{"formula": "V_O near the interface of orthorhombic Hf0.5Zr0.5O2 with its (100) face on amorphous SiO2", "case": "interface 2, 5.7 Å deep in orthorhombic Hf0.5Zr0.5O2, 2 bonds to Hf and 1 to Zr", "xc": "HISS", "remark": "one site in one model; the defect moves or rebonds away from this site; the same calculation in HSE06 missed its lab check", "transition level above valence band of orthorhombic Hf0.5Zr0.5O2 (+2/0) [eV]": 5.27}